| compound | system | theory | remark | O 1s XPS binding energy shift (initial-state approximation) referenced to the mean of all O sites in the defect-free film [eV] | initial-state O 1s core-level shift (CLS) from the same atom's binding energy in the pristine structure [eV] |
|---|---|---|---|---|---|
| non-crystalline InGaZnO$_{4}$ formed by cooling at 3 kelvin per picosecond | O atom (bonded to 1 In and 3 Zn; 3.98 Å from the defect) at interstitial H (charge -1; as a hydroxyl; nearest metals Ga at 2.4 Å, Zn at 2.5 Å, Zn at 2.9 Å, Zn at 2.9 Å and Ga at 3.1 Å) | r²SCAN | not checked against measurements; a learned potential made the glass; metals trap two of the electrons, and in HSE06 such forms are almost never as stable as charge +1; without the cell's charged background, about 0.2 eV higher per unit of positive charge; with the core hole its sign may differ | 0.28 | 0.06 |